Calculated properties

The (001) surface of Zr6O in P2221 was studied in r²SCAN, where its E$_{surf}$ equals 1.80 J/m^2.
strontium iodide(011) in Pbca was studied in r²SCAN, where its E$_{surf}$ equals 0.21 J/m^2.
Within r2SCAN+rVV10, silver gallium selenide(001) in P$\bar{4}$m2 (remark: may be polar) is found to have an E$_{surf}$ of 1.14 J/m^2.
SnSr$_{2}$S$_{4}$(001) in Ama2 was studied in r²SCAN, where its E$_{surf}$ equals 0.44 J/m^2.
Within r²SCAN, Bi$_{3}$Au$_{2}$Na$_{3}$(041) in Cmcm is found to have an E$_{surf}$ of 0.35 J/m^2.
gamma-NiZrH$_{3}$(021) (non-spin-polarized) was studied in r²SCAN, where its E$_{surf}$ equals 1.36 J/m^2.
The (001) surface of Ta11MoSi24 in C2 was studied in r²SCAN, where its E$_{surf}$ equals 2.32 J/m^2.
MgBa$_{3}$O(110) in Pm$\bar{3}$m was studied in r2SCAN+rVV10, where its E$_{surf}$ equals 0.57 J/m^2.
Within r2SCAN+rVV10, CoRa$_{4}$O$_{6}$(02$\bar{2}$1) in R$\bar{3}$c (non-spin-polarized) is found to have an E$_{surf}$ of 0.77 J/m^2.
Within r²SCAN, GaSrP(101) in Pnma is found to have an E$_{surf}$ of 0.10 J/m^2.
Ag$_{16}$Y$_{15}$SbSe$_{32}$(1$\bar{1}$0) in P1 was studied in r²SCAN (remark: perhaps lowered by a distortion), where its E$_{surf}$ equals 0.53 J/m^2.
Within r²SCAN, Heusler TiCo$_{2}$Ge(211) is found to have an E$_{surf}$ of 2.48 J/m^2.